First-principles data

GGA-PBEsol gives Rb3Na6Sb2AsO12 in I222, No. 23 a volume per atom of 16.6 Å3/atom.
GGA-PBEsol predicts that Bi3Sb2S in C2/m has a volume per atom of 29.0 Å3/atom.
r2SCAN+D4 predicts that GaAlP2 in R-3m has a volume per atom of 20.5 Å3/atom.
rVV10 predicts that RhTeBr in P3m1, No. 156 has a volume per atom of 25.8 Å3/atom.
PET-OMat-S (machine-learned potential) gives TiTa2NbC4 (titanium tantalum niobium carbide) in P4/mmm, No. 123 a volume per atom of 11.0 Å3/atom.
r2SCAN meta-GGA predicts that LuOF in R-3m, No. 166 has a volume per atom of 12.4 Å3/atom.
r2SCAN+D3(BJ)-ATM predicts that MgSi2O5 in Cmcm, No. 63 has a volume per atom of 9.4 Å3/atom.
rVV10 gives the Pt-In compound PtIn in Pm-3m, No. 221 a volume per atom of 18.9 Å3/atom.
MACE-MPA-0 (machine-learned potential) predicts that the Mo-Pt compound MoPt5 in Cmmm, No. 65 has a volume per atom of 15.6 Å3/atom.
DFT-LDA predicts that SnGeS2Se2 in P222, No. 16 has a volume per atom of 26.1 Å3/atom.
MACE-MPA-0 (machine-learned potential) gives Rb2SrZn2Se2S2 in Cm, No. 8 a volume per atom of 29.1 Å3/atom.
DFT-LDA predicts that As2SO in P-1, No. 2 has a volume per atom of 18.0 Å3/atom.
r2SCAN meta-GGA gives Sc2TaBC in C2, No. 5 a volume per atom of 15.4 Å3/atom.
N12 predicts that SnHg3S4 in P-43m has a volume per atom of 27.5 Å3/atom.
GGA-PBEsol gives Ba4Sn3GeO12 in P1, No. 1 a volume per atom of 17.9 Å3/atom.
MACE-MPA-0 (machine-learned potential) gives NaZn4P3 (sodium zinc phosphide) in C2/m, No. 12 a volume per atom of 19.0 Å3/atom.
GFN1-xTB (tight binding) predicts that Sn5SiGe4 in Cm, No. 8 has a volume per atom of 27.9 Å3/atom.
GGA-PBEsol predicts that the Cu-Rh-Al compound CuRhAl3 in P3m1, No. 156 has a volume per atom of 15.0 Å3/atom.
SCAN+rVV10 predicts that the Y-Ga-Au compound Y2GaAu in Amm2, No. 38 has a volume per atom of 23.2 Å3/atom.
r2SCAN meta-GGA predicts that the Ti-Sn compound Ti3Sn in I4/mmm, No. 139 has a volume per atom of 17.9 Å3/atom.
MACE-MPA-0 (machine-learned potential) gives Yb2Ni4As3P in Amm2, No. 38 a volume per atom of 15.7 Å3/atom.
r2SCAN meta-GGA gives LaLuCu2O6 (lanthanum lutetium copper oxide) in R32, No. 155 a volume per atom of 11.0 Å3/atom.
GGA-PBEsol gives Cu2P (copper phosphide) in P4/nmm, No. 129 a volume per atom of 12.6 Å3/atom.
GGA-PBEsol predicts that TaFeGe in Pnma has a volume per atom of 13.8 Å3/atom.